Compound & Functional & Remark & Result \\
\hline
H loss from cyclo[C(CHCH3)CHCHCHCH]* to the surface, giving cyclo[C(CHCH2)CHCHCHCH]* + H*, on Rh(211) & optB88-vdW//rev-vdW-DF2 & the same calculation in rev-vdW-DF2 missed its lab check & energy barrier for the surface reaction from the adsorbed initial state 0.47 eV; apparent activation energy relative to the gas-phase reactant -3.09 eV \\
surface reaction Al(CH2CHCH2)Cl_ads → Al(CH2CHCH2)_ads + Cl_ads on CoAl(110), Al/Co termination & optB88-vdW//rev-vdW-DF2 & the same calculation in rev-vdW-DF2 missed its lab check & energy barrier for the surface reaction from the adsorbed initial state 0.38 eV \\
decomposition SiClI2* → SiClI* + I* over Si-terminated IrSi(011), indexed with b < a < c & r²SCAN+rVV10//rev-vdW-DF2 & the same calculation in rev-vdW-DF2 missed its lab check & energy barrier for the surface reaction from the adsorbed initial state 0.03 eV \\
the reaction SiFCH3* → CH3* + SiF* on Ru(0001) & rev-vdW-DF2 & this method missed its lab check & energy barrier for the surface reaction from the adsorbed initial state 0.25 eV \\
decomposition of adsorbed Al(CH3CH(CH2)CH3)2F to adsorbed Al(CH3CH(CH2)CH3)2 and adsorbed F on RhAl(110) terminated by both Al and Rh & rev-vdW-DF2 & this method missed its lab check & energy barrier for the surface reaction from the adsorbed initial state 0.85 eV; apparent activation energy relative to the gas-phase reactant -1.26 eV \\
*HCN → *CN + *H on Mo5Si3(110) (Si-terminated) & rev-vdW-DF2 & this method missed its lab check; a much lower path may exist & energy barrier for the surface reaction from the adsorbed initial state 1.04 eV; apparent activation energy relative to the gas-phase reactant -0.61 eV \\
elementary step *Ti(NH2)F3 → *Ti(HF)(NH)F2 on the N/Ti-terminated (100) surface of TiN & optB88-vdW//rev-vdW-DF2 & the same calculation in rev-vdW-DF2 missed its lab check & energy barrier for the surface reaction from the adsorbed initial state 2.85 eV \\
surface step cyclo[C(CH2CH3)(SiI)CHCHCHCH]* → cyclo[C(CH2CH3)(Si)CHCHCHCH]* + I* on the Ni-terminated δ-Ni2Si(100) surface, axes b < a < c & r²SCAN+rVV10//rev-vdW-DF2 & the same calculation in rev-vdW-DF2 missed its lab check & energy barrier for the surface reaction from the adsorbed initial state 0.14 eV \\